First-principles data

RPBE//rev-vdW-DF2 run on reaction Ru(Me-amd)(CO)* → Ru(Me-amd)* + CO* on Ru(10-11), Me-amd: N,N'-dimethylacetamidinate (remark: close to its periodic image, so may depend on the cell's size) finished: barrier height from the adsorbed reactant to the transition state = 0.34 eV
RPBE//rev-vdW-DF2 run on the reaction HCO* → CO* + H* on Mo(111) finished: barrier height from the adsorbed reactant to the transition state = 0.12 eV